Q: What does HSE06 give for a palladium-for-indium substitution (Pd_In) in c-indium sesquioxide (charge 0, spin 1/2, on the In site with 6 O at a mean 2.18 Å, about Ci symmetry, nucleus: In with 6 O at 2.14 to 2.24 Å, 3.35 Å from the atom with the most spin, mean of 2 alike, the lower in axial coupling's size of 2 such) (remark: rough, as it's sensitive to the k-mesh; the isotropic part lacks core polarization)?
A: The isotropic hyperfine coupling constant a_iso for ¹¹⁵In is -35.1 MHz and the axial hyperfine parameter b for indium-115 (with A∥ = a + 2b) is 0.77 MHz.